NiAs-type molybdenum mononitride, (11-20)-plane biaxial strain: +0.8%
functional: DFT (PBEsol)
DOS within ~0.2 eV of E_F: 0.476 states/eV per atom
Fermi-surface average of v_F: 6.882 10⁵ m/s
energy relative to the unstrained structure: 2.926 meV atom⁻¹
mean in-plane stress (negative in compression): 6.156 GPa

Si5C4Ge [R3m]
functional: PET-OMat-S (machine-learned potential)
elastic stiffness coefficient c11: 318.5 GPa
elastic stiffness coefficient c12: 87.75 GPa
elastic stiffness coefficient c13: 15.96 GPa
elastic stiffness coefficient c33: 123.9 GPa
elastic stiffness coefficient c44: -63.43 GPa